Computed values

DFT (r2SCAN) predicts that CaCuP in I41md has a wavelength (dip in reflectance) of 480 nm and a reflectance (dip in reflectance) of 35 %.

DFT (r2SCAN) predicts that ordered CaCu2As0.5P1.5 in P-4m2 has a wavelength (dip in reflectance) of 580 nm and a reflectance (dip in reflectance) of 29 %.

DFT (r2SCAN) gives NdNiGa2 in Cmmm a wavelength (dip in reflectance) of 410 nm and a reflectance (dip in reflectance) of 36 %.

DFT (r2SCAN) gives NaLiBaSn in F-43m a wavelength (dip in reflectance) of 660 nm and a reflectance (dip in reflectance) of 39 %.